Computed values

r2SCAN meta-GGA predicts that an IrTi3(110) slab [Fm-3m] (6.6 Å film) has a mean nearest-neighbour (NN) spacing of 2.629 Å, a film thickness (nucleus to nucleus) of 4.772 Å and a smallest interatomic separation of 2.548 Å.

DFT (PBEsol) predicts that As4Ca2Cu3Ni [P-4m2] has an average volume per atom of 16.9 Å^3/atom.

DFT (PBEsol) predicts that a neutral F interstitial in MnO2 [Pnnm] (24-atom cell, from the pure elements) has an E_form of 3.04 eV.

HSE06 hybrid DFT gives the neutral hydrogen interstitial in F8InPd2 [C2/m] (33-atom cell, from the pure elements) (remark: doubtful: it includes the strain energy of another functional's geometry) an E_form of -1.39 eV.

DFT (PBEsol) gives a mercury-for-gold substitution in Au2InPd [P4/mmm] (1 in 16) an electronic DOS in a window of about ±0.4 eV centered on the Fermi energy of 0.409 states/eV per atom.

r2SCAN+rVV10 gives a gold-for-bismuth substitution (next to 3 S) in Bi3STe2 [P-3m1] (1 in 18) a cell parameter a of 4.255 Å, a cell length c of 24.16 Å, a ⟨d⟩ from the doped site to its 3 NNs of 2.472 Å and a per-atom volume change ΔV/V_0 of -1.613 %.

r2SCAN meta-GGA predicts that a chlorine-for-selenium substitution (site 2 of 2) in SSeTe2Zn4 [R3m] (1 in 6) has a cell parameter a of 4.150 Å, a cell length c of 80.69 Å, a ⟨d⟩ from the doped site to its 4 NNs of 2.635 Å and a per-atom volume change ΔV/V_0 of 1.248 %.

r2SCAN meta-GGA gives Al4InP2Sb3 [Imm2] an electron effective mass m* of 0.40 m_e.

DFT (PBEsol) predicts that a hydrogen-for-oxygen substitution in alpha-cristobalite O2Si [P41212] (1 in 32) has a theoretical largest gap near E_F of 3.213 eV and a theoretical E_LUMO − E_HOMO of 1.166 eV. Experiment gives undoped O2Si (quartz, P3121) a band gap of 9.0 eV (approximate).

DFT (PBEsol) gives As substituting for Nb in D022 NbAl3 [I4/mmm] (11.1% As) an electronic DOS in a window of about ±0.4 eV centered on the Fermi energy of 0.231 states/eV per atom.

MS1 predicts that a bromine-for-selenium substitution (site 1 of 6) in a sheet of Mo4S4Se6W (1 in 12) (remark: doubtful: it includes the strain energy of another functional's geometry) has a substitution energy of 1.56 eV.

HISS predicts that HfS3SnTe [Cm] has an electronic DOS in a window of about ±0.4 eV centered on the Fermi energy of 0.023 states/eV per atom.

r2SCAN meta-GGA gives a neutral sodium-site vacancy in AsCuNa2 [Cmcm] (32-atom cell) an average outward breathing displacement of the defect's nearest neighbours of -0.082 Å and a largest displacement of a host atom of 0.426 Å.

r2SCAN+rVV10 gives Pt substituting for Ir (site 1 of 4) in Sc2HfIr9 [P4/mmm] (1 in 18) a substitution energy of -0.43 eV.

MACE-MPA-0 (machine-learned potential) predicts that Ge2Se8SiSn [C2] has an average volume per atom of 29.6 Å^3/atom.

PBEsol+U+SOC predicts that F6MgMn2 [R-3] has a maximum spin magnetic moment on a single atom of 4.706 μ_B and a largest single-atom μ_orb (magnitude) of 0.002 μ_B.

OFR2 gives AuCu3-type Tl3Y [Pm-3m] an electronic DOS in a window of about ±0.2 eV centered on the Fermi energy of 0.493 states/eV per atom and a mean Fermi velocity ⟨v_F⟩ of 6.650 10⁵ m/s.

DFT (PBEsol) predicts that K4CoP2 [R-3m] has an electronic DOS in a window of about ±0.4 eV centered on the Fermi energy of 0.741 states/eV per atom, a spin polarization near the Fermi level of -14.64 % and a maximum spin magnetic moment on a single atom of 1.585 μ_B.

sX-LDA gives Al7Hg2InSb8Te2 [Pm] (remark: doubtful: it includes the strain energy of another functional's geometry) a mixing energy relative to HgIn4Sb4Te and HgAl4Sb4Te in the R3m structure of 3.154 meV per atom.

DFT (PBEsol) predicts that a (101) film of GeTh2 (about 12 Å thick, with Sn for the outermost Ge) has an electronic DOS in a window of about ±0.2 eV centered on the Fermi energy of 1.125 states/eV per atom.

N12 gives a GaHRbSb(11-20) slab [P3m1] (6.5 Å film) (remark: doubtful: it includes the strain energy of another functional's geometry) an E_surf of 0.30 J/m2.

r2SCAN meta-GGA gives a CoCu2Pt(100) slab [I-4m2] (7.4 Å film) a vacuum work function of 4.75 eV.

HSE06 hybrid DFT predicts that Cd3S4Se2Zn3 [P1] has an average volume per atom of 23.7 Å^3/atom.

TM gives a gallium-for-zinc substitution (14-fold site) in LaPd4Zn8 [C2/m] (1 in 16) an electronic DOS in a window of about ±0.4 eV centered on the Fermi energy of 0.450 states/eV per atom.

r2SCAN+SOC predicts that a neutral In vacancy (site 1 of 4) in IrIn5 [Pmma] (24-atom cell, In-rich) (remark: doubtful: it includes the strain energy of another functional's geometry) has an E_form of 1.24 eV.

HSE06 hybrid DFT predicts that neutral phosphorus on the gallium site (site 5 of 8) in As5Ga8P3 [R3m] (48-atom cell) has a theoretical largest gap near E_F of 0.647 eV and a theoretical E_LUMO − E_HOMO of 0.647 eV.

r2SCAN+rVV10 gives a Co3Zn(11-20) slab [P-6m2] (7.5 Å film) a vacuum work function of 4.46 eV.

HSE06 hybrid DFT predicts that a gold-for-copper substitution in a sheet of Cl6Cu2Sn (1 in 8) has an E_vac − E_VBM of 7.00 eV.

HSE06 hybrid DFT gives NiRb2S2 [Immm] a theoretical minimum direct band gap of 3.079 eV.

GFN1-xTB (tight binding) predicts that Mg substituting for Pt in 1T-PtSe2 [P-3m1] (16.7% Mg) has an electronic DOS in a window of about ±0.4 eV centered on the Fermi energy of 0.497 states/eV per atom.

r2SCAN+SOC predicts that a boron-for-sulfur substitution in a sheet of CoSTe (1 in 12) (remark: doubtful) has a vacuum work function of 4.54 eV.

PET-MAD-S 1.6 (machine-learned potential) predicts that As4Ca3Cu4F4Pb [I4mm] has a ΔE_f of -1.70 eV atom⁻¹.